DFT results

Compound	Case	Functional	Remark	Result
Nb on W's site in amorphous WSi2	mean over sites	r2SCAN meta-GGA	not checked against measurements; a learned potential made the glass; sites were chosen for an easy hop of the host's atom	binding energy to a neighboring W vacancy (positive = attractive) -0.08 eV; migration barrier into a neighboring W vacancy 1.63 eV; activation energy offset from tungsten self-diffusion by vacancy hopping (migration energy difference minus vacancy binding energy) -0.64 eV
zirconium in place of an tungsten atom in amorphous Ta₄₀W₃₅Si₂₅	mean over sites	PBEsol on r2SCAN geometries	not checked against measurements; a learned potential made the glass; only 1 site gave a value; sites were chosen for an easy hop of the host's atom	binding energy to a neighboring W vacancy (positive = attractive) -0.27 eV; migration barrier into a neighboring W vacancy 1.69 eV; activation energy offset from tungsten self-diffusion by vacancy hopping (migration energy difference minus vacancy binding energy) -0.77 eV
boron in place of an tungsten atom in amorphous W₃₆Si₁₄N₅₀	mean over sites	RPBE on r2SCAN geometries	not checked against measurements; a learned potential made the glass; some hops don't start from their lowest state; some hops differ from the host atom's; only 2 sites gave a value; sites were chosen for an easy hop of the host's atom	binding energy to a neighboring W vacancy (positive = attractive) -0.30 eV; activation energy offset from tungsten self-diffusion by vacancy hopping (migration energy difference minus vacancy binding energy) -0.24 eV
palladium in place of an tungsten atom in amorphous Ru₄₆W₂₈N₂₆	mean over sites	PBEsol on r2SCAN geometries	not checked against measurements; a learned potential made the glass; only 2 sites gave a value; sites were chosen for an easy hop of the host's atom	binding energy to a neighboring W vacancy (positive = attractive) -0.10 eV
germanium in place of an tungsten atom in amorphous W₅₀Si₂₀N₃₀	mean over sites	r2SCAN meta-GGA	not checked against measurements; a learned potential made the glass; only 1 site gave a value; sites were chosen for an easy hop of the host's atom	binding energy to a neighboring W vacancy (positive = attractive) 0.39 eV; migration barrier into a neighboring W vacancy 1.55 eV; activation energy offset from tungsten self-diffusion by vacancy hopping (migration energy difference minus vacancy binding energy) -1.00 eV